Simulation summary

ordered GaP0.5Sb0.5 (space group P3m1), uniaxial [1-100] strain of -0.5%
functional: GGA-PBEsol
average DOS within approximately ±0.2 eV of the Fermi level: 0.054 states/eV per atom
strain energy: 0.181 meV/atom
tension-positive uniaxial stress: -0.482 GPa

Ti2WC2Si (space group P3m1)
functional: vdW-DF2
theoretical band gap: 0.00 eV

Ir4Ni (space group I4/m)
functional: DFT-LDA
average DOS within approximately ±0.4 eV of the Fermi level: 1.179 states/eV per atom

ordered Rb0.5K0.5ScS2 (space group P-6m2)
functional: WC
hole eff. mass (directional harmonic avg.): 0.558 m₀

InCu (space group P63/mmc)
functional: r²SCAN
lattice constant a: 4.193 angstrom
c: 4.889 angstrom
density ρ: 7.957 g/cc
mean NN distance: 2.578 angstrom

MnSn (space group P2_13)
functional: optB86b-vdW
magnetic moment per atom: 1.48 Bohr magnetons per atom

Cu3Pd (space group R-3m)
functional: PET-OMat-S (machine-learned potential)
formation energy from the elements: -0.02 eV/atom

ordered In3P0.5Sb0.5Bi2 (space group P3m1)
functional: GGA-PBEsol
remark: without LO-TO splitting
highest optical phonon frequency at Γ: 284 cm-1